Simulation summary

Crystal & Symmetry & Case & Method & Remark & Result & measured \\
\hline
Ni1 Ru1 & - & slab cut parallel to the (110) plane, thickness ≈ 9 Å, indexed as {100} in the underlying cubic cell, Al substituted for the outermost Ru & revPBE & - & computed band gap 0.00 eV & - \\
rhombohedral C2 Cr1 Ti1 & R-3m, no. 166 & - & MACE-MPA-0 (machine-learned potential) & - & energy of formation -0.47 eV per atom & - \\
rhombohedral Mg1 N2 Sn1(11-20) & R3m, no. 160 & 8.4-Å-thick slab & r2SCAN & - & electron affinity 4.66 eV & - \\
rhombohedral As1 Ga1 In1 Sb1(11-20) & R3m, no. 160 & 4.4-Å-thick slab & PBE & - & electron affinity 3.77 eV & - \\
delafossite PdCoO$_{2}$(11-20) & R-3m, no. 166 & 7.0-Å-thick slab & PBE & - & density of states within about 0.2 eV of the Fermi level 0.534 states/eV per atom & - \\
monoclinic Fe2 Ni3(1 0 0) & C2/m, no. 12 & 10.8-Å-thick slab & PBEsol & doubtful: it includes the strain energy of another functional's geometry & surface energy 2.99 J/m² & - \\
Si1 Ti1 & - & slab cut parallel to the (010) plane, roughly 8 Å in thickness, outermost Ti sites occupied by Hf & PBE & - & density of states within about 0.2 eV of the Fermi level 0.648 states/eV per atom & - \\
monoclinic ordered Mg$_{0.25}$Zn$_{0.75}$O & Cm, no. 8 & Mn-on-Zn substitution (Mn$_\text{Zn}$) (site 3 of 3), 1 in every 18 substituted & r2SCAN & - & computed gap between filled and empty levels 0.742 eV & - \\
fcc Ru & - & neutral N interstitial defect (N$_\text{i}$), 27-site supercell & revTPSS & - & density of states within about 0.4 eV of the Fermi level 1.004 states/eV per atom & - \\
trigonal ordered MoS$_{1.5}$Se$_{0.5}$ & P3m1, no. 156 & P-on-S substitution (P$_\text{S}$) (site 1 of 3), x_P = 8.33% & PBE+D3(BJ) & - & lattice constant a 3.192 Å; lattice constant c 11.99 Å; mean distance from the doped site to its 3 nearest neighbours 2.416 Å; change in volume per atom -1.185 % & - \\
rutile RuO$_{2}$(0 0 1) & - & 4.6-Å-thick slab & RPBE & - & work function 4.24 eV & RuO2 (P42/mnm): work function = 4.9 eV \\
trigonal Hg1 Se1 Te1 Zn1 & P3m1, no. 156 & Sb-on-Te substitution (Sb$_\text{Te}$), 1 in every 9 substituted & PBEsol & - & substitution energy 0.77 eV & - \\